{"formula": "(001)-oriented polar orthorhombic Hf0.5Zr0.5O2 (space group Pca2_1) between short-circuited (110)-oriented molybdenum electrodes", "case": "8 cation planes thick, ordered alloy, bcc Mo strained to fit the film, abrupt single-domain model, polarization counted from cubic fluorite, with V in place of all the outermost cations and 1/2 O added for each outermost cation at its top interface", "xc": "RPBE on r²SCAN+rVV10 geometries", "remark": "not checked against measurements; sensitive to spin", "difference in average electron barrier height of the two interfaces (polarization up minus down) [eV]": 0.16}